- gas-phase ion-pair formation e⁻ + In(vinyl) → In⁺ + C2H3⁻ + e⁻: PBE0-D3(BJ)//ωB97X-D3(BJ) (remark: not checked against measurements) reaction threshold energy from thermochemistry at 0 K 7.79 eV